Simulation summary

RbAuI2 [R-3m] was studied in DFT-PBE, where its formation energy from the elements equals -0.8 eV atom⁻¹.

Within DFT-r2SCAN, BaSi(BO3)2 [C2/c] is found to have a formation energy from the elements of -2.9 eV atom⁻¹.

Within DFT-r2SCAN, CdMnOF2 [I212121] is found to have a formation energy from the elements of -2.2 eV atom⁻¹.

Within DFT-r2SCAN, ThCr2Si2-type SrCo2Si2 (non-spin-polarized) is found to have a formation energy from the elements of -0.5 eV atom⁻¹.

Fe3V3Mo2O18 [P21/m] was studied in DFT-r2SCAN, where its formation energy from the elements equals -2.1 eV atom⁻¹.

Within DFT-r2SCAN, NbAl4C4 [R3m] (non-spin-polarized) is found to have a formation energy from the elements of -0.2 eV atom⁻¹.

SrBC2Cl [Ama2] was studied in DFT-r2SCAN, where its formation energy from the elements equals -1.1 eV atom⁻¹.

Within r2SCAN+rVV10, Ba2PbSn2S5 [P-1] is found to have a formation energy from the elements of -1.3 eV atom⁻¹.

Within r2SCAN+rVV10, CaGeBr4 [R-3m] is found to have a formation energy from the elements of -1.4 eV atom⁻¹.

Within DFT-PBE, Gd3Ni3Bi4 [I-43d] is found to have a formation energy from the elements of -0.6 eV atom⁻¹.

Within r2SCAN+rVV10, K2ReBr2Cl4 [I4/mmm] is found to have a formation energy from the elements of -1.5 eV atom⁻¹.

La3Co2Ta2O12 [P1] was studied in DFT-PBE, where its formation energy from the elements equals -2.6 eV atom⁻¹.

YMn6Sn6 [P6/mmm] was studied in r2SCAN+rVV10, where its formation energy from the elements equals -0.2 eV atom⁻¹.

TiNb [Cmmm] was studied in DFT-PBE, where its formation energy from the elements equals 0.0 eV atom⁻¹.

Within r2SCAN+rVV10, Li3MnNH2 [P4/nmm] is found to have a formation energy from the elements of -0.5 eV atom⁻¹.

Within r2SCAN+rVV10, PbNb(BF4)F6 [P1] is found to have a formation energy from the elements of -3.1 eV atom⁻¹.

Within DFT-r2SCAN, PdGaAl [F-43m] is found to have a formation energy from the elements of -0.5 eV atom⁻¹.

MgNiAl2 [Cmcm] was studied in DFT-r2SCAN, where its formation energy from the elements equals -0.4 eV atom⁻¹.

LaPtP [I41md] was studied in DFT-r2SCAN, where its formation energy from the elements equals -1.5 eV atom⁻¹.

Within r2SCAN+rVV10, Mg3W2Cl12 [P-31m] is found to have a formation energy from the elements of -1.6 eV atom⁻¹.

Within DFT-r2SCAN, Li3Ru5Si2 [I4/mmm] is found to have a formation energy from the elements of -0.1 eV atom⁻¹.

Within r2SCAN+U+rVV10, tungsten oxydichloride [P42/mcm] is found to have a formation energy from the elements of -1.4 eV atom⁻¹. As measured, WOCl2 (phase not stated) has a formation enthalpy of -648 kJ/mol, or -1.68 eV/atom (298 K).

Within vdW-DF3-opt2, AgAu3S2 [R-3m] is found to have a formation energy from the elements of 0.0 eV atom⁻¹.

KSrVS4 [P21] was studied in DFT-PBE, where its formation energy from the elements equals -1.4 eV atom⁻¹.